Computed values

r2SCAN ΔSCF on r2SCAN+rVV10 geometries predicts that an S atom (bonded to O and 2 Cl) of intact adsorbed SOCl2 on bare Si(100) in the p(2×2) buckled-dimer reconstruction (coverage 0.85 × 10¹⁴ cm⁻²) (remark: not checked against measurements; at best metastable, as a reacted form is lower; a bond of the surface opens) has an initial-state part of the S 2p3/2 shift (relative to S bonded to O and 2 Cl in gaseous SOCl2) of -2.18 eV.